Computed values

compound, space group, theory, Ba 5p electron count per atom (filled states), Ba 5p-band center vs. VBM (occupied states) [eV], As 4s electron count per atom (filled states), As 4s-band center vs. VBM (occupied states) [eV], As 4p electron count per atom (filled states), As 4p-band center vs. VBM (occupied states) [eV]
tetragonal Ba4As2Te, "I41/amd, #141", r²SCAN+rVV10, 6.0, -13.44, 1.8, -8.80, 5.0, -0.87